Simulation summary

[ωB97X-D3(BJ)] gaseous Fe(C2H4)(CO)3⁺, quartet, cation of: tricarbonyl(ethylene)iron (remark: a ground state's spin is unsure): zero-point energy = 2.064 eV
[ωB97X-D3(BJ)] gaseous MoOCl(NH2)⁺, doublet, cation of: amidochlorooxomolybdenum: zero-point energy = 0.837 eV, lowest harmonic wavenumber = 86 cm-1, highest harmonic wavenumber = 3572 cm-1
[ωB97X-D3(BJ)] gaseous InCl2(dmp), name: dichloro(3-dimethylaminopropyl)indium: zero-point energy = 4.693 eV
[ωB97X-D3(BJ)] gaseous Al(tBu), name: (tert-butyl)aluminium: zero-point energy = 3.264 eV